Calculated properties

BaIr2BAs (space group I4mm), (100) surface, 6.0 Å film | DFT-HSE06 | computed band gap: 0.00 eV
Zr4TeSe3 (space group Pmm2) | DFT-PBEsol | density of states within about 0.4 eV of the Fermi level: 0.403 states/eV per atom | shear modulus (Hill average): 74.96 GPa | Young's modulus (Hill average): 186.7 GPa | highest zone-centre vibration of the computed cell: 240.8 cm⁻¹ | Poisson's ratio (Hill average): 0.245 | longitudinal speed of sound in a polycrystal: 5.452 km/s
KAsSe2 (space group Cc), point defect Cl(Se) (site 2 of 4), 1 in 16 | PET-OMat-S (machine-learned potential) | substitution energy: -0.44 eV
K2HSBr(010) (space group P2_1/m), 7.2 Å film | mBEEF (remark: doubtful: it includes the strain energy of another functional's geometry) | surface energy: 0.27 J/m²
RbAuS2(100) (space group P4/mbm), 15.3 Å film | DFT-r2SCAN | computed smallest direct gap: 1.518 eV
TaPtAl(110) (space group F-43m), 14.9 Å film | rMS-RPBEl (remark: doubtful: it includes the strain energy of another functional's geometry) | surface energy: 2.50 J/m²
NaAg2AsO4 (space group I-42m), point defect Si(As), 1 in 4 | DFT-PBEsol (remark: doubtful: the moment doesn't fit the electron count, so bands are partly filled on this k-mesh) | net spin moment of the cell: 0.778 μB | largest spin moment on one atom: 0.063 μB
Ga6Al2P2SiSb5 (space group Amm2), far pair | DFT-PBEsol | computed gap between filled and empty levels: 0.000 eV